Computed values

Tm$_2$S$_3$ (P$\bar{1}$); mBJ (remark: 4f levels left out); calculated offset of the smallest direct gap above E$_g$ from the modified Becke–Johnson (mBJ) potential 0.06 eV
KAlTe$_2$ (I$\bar{4}$2d); hybrid DFT (HSE06); net magnetization 0.00 μB per atom